Task: estimate the DD-r2SCANH result for monoclinic aluminum orthoniobate (C2/m).
Answer: calculated widest gap in the density of states around EF 6.256 eV and calculated E_gap (HOMO-LUMO) 6.256 eV

Q: What does HSE06 give for a neutral nitrogen vacancy defect (v_N) (next to 3 In, 2 Sc and 1 Y) in In3Sc4YN8 (P2/m) (32-atom cell)?
A: The calculated widest gap in the density of states around EF is 1.233 eV and the calculated E_gap (HOMO-LUMO) is 0.000 eV.

Q: What does MS-B86bl give for nickel on the germanium site (Ni_Ge) in phenacite-type trigermanium tetranitride (16.7% Ni) (remark: doubtful)?
A: The calculated widest gap in the density of states around EF is 0.238 eV.

Q: What does HSE06 give for a neutral Zn-on-Cd antisite (site 2 of 4) in MgCd4Zn3O8 (P3m1) (48-atom cell)?
A: The calculated widest gap in the density of states around EF is 1.267 eV and the calculated E_gap (HOMO-LUMO) is 1.267 eV.

Task: estimate the r²SCAN result for Al5InN5P (Cm).
Answer: calculated widest gap in the density of states around EF 0.283 eV and calculated E_gap (HOMO-LUMO) 0.283 eV

Task: estimate the HSE06+D3(BJ) result for carbon on the nitrogen site (C_N) in ZnN2F2 (C2/m) (1 in 14).
Answer: calculated widest gap in the density of states around EF 4.249 eV, calculated E_gap (HOMO-LUMO) 2.579 eV, total magnetization of the cell 1 Bohr magnetons and maximum atom-resolved spin moment 0.404 Bohr magnetons

Task: estimate the HISS result for sodium on the rubidium site (Na_Rb) in TlRbS (R3m) (1 in 12).
Answer: calculated widest gap in the density of states around EF 2.390 eV and calculated E_gap (HOMO-LUMO) 2.390 eV

Task: estimate the HSE06 result for boron on the silicon site (B_Si) (site 3 of 7) in GeSi5 (Pmm2) (5% B).
Answer: calculated widest gap in the density of states around EF 0.779 eV and calculated E_gap (HOMO-LUMO) 0.000 eV

Task: estimate the HSE06+D3(BJ) result for S substituting for Te in Zn4Se3Te (Pmm2) (1 in 4).
Answer: calculated widest gap in the density of states around EF 2.443 eV and calculated E_gap (HOMO-LUMO) 2.443 eV

Task: estimate the r2SCAN+rVV10 result for S substituting for O (site 1 of 2) in Na3Ca2TaO6 (Fddd) (1 in 12).
Answer: calculated widest gap in the density of states around EF 3.818 eV and calculated E_gap (HOMO-LUMO) 3.818 eV

Q: What does LDA give for Pb2K2Ge2O7 (P-3)?
A: The calculated widest gap in the density of states around EF is 2.884 eV and the calculated E_gap (HOMO-LUMO) is 2.884 eV.

Q: What does HSE06 give for N substituting for O (site 1 of 4) in K2ZnSi2O6 (C2221) (1 in 24) (remark: doubtful)?
A: The calculated widest gap in the density of states around EF is 2.919 eV.

Q: What does DD-r2SCANH give for Rb2P3 (Fmmm)?
A: The calculated widest gap in the density of states around EF is 2.063 eV and the calculated E_gap (HOMO-LUMO) is 2.063 eV.

Q: What does DSH give for a neutral Rb-on-Cs antisite in Cs2RbGaF6 (Fm-3m) (40-atom cell)?
A: The calculated widest gap in the density of states around EF is 12.22 eV and the calculated E_gap (HOMO-LUMO) is 12.22 eV.

Q: What does WC give for ordered In0.6Al0.4P0.2As0.8 (Imm2)?
A: The calculated widest gap in the density of states around EF is 0.491 eV and the calculated E_gap (HOMO-LUMO) is 0.491 eV.

Task: estimate the HSE06 result for nitrogen on the oxygen site (N_O) (next to 1 Sc and 2 Ta) in scandium orthotantalate (P21/c) (1 in 24).
Answer: calculated widest gap in the density of states around EF 2.528 eV, calculated E_gap (HOMO-LUMO) 2.528 eV, total magnetization of the cell 1 Bohr magnetons and maximum atom-resolved spin moment 0.545 Bohr magnetons